HP1-silicon disulfide, pressure: 8 GPa; HSE06+D3; lattice parameter a: 5.758 Å; cell length b: 7.058 Å; lattice constant c: 5.651 Å; volumetric mass density: 2.780 g/cm^3; mean distance to the closest neighbouring atom: 2.098 Å; min. Si–1NN distance: 2.094 Å [measured: SiS2 (Ibam) at ambient pressure: density 2020 kg/m³ (298 K)]
ZnCdMgSe3 in P1; DD-RSH-CAM; calculated energy gap: 3.03 eV
MgZn3S2Te2 in R3m; r2SCAN+SOC; calculated minimum direct energy gap: 0.691 eV
C11b PdTi2, biaxially strained by +0.75% in the (110) plane; PET-MAD-S 1.6 (machine-learned potential); min. optical phonon freq. at Γ (imag. as negative): 157.3 1/cm